Simulation summary

Calculations on a PtSe2 monolayer on a polar CuBiP2Se6 monolayer (√3×√3 on 1×1 cells, rotated by 30°, the polar layer strained to fit, the polar layer's dipole away from PtSe2, which lies on its side without the Cu) with HSE06 on r2SCAN+rVV10 geometries (remark: not checked against measurements) yield a PtSe2 conduction band edge position versus the vacuum level outside the polar layer's bottom surface of -3.821 eV.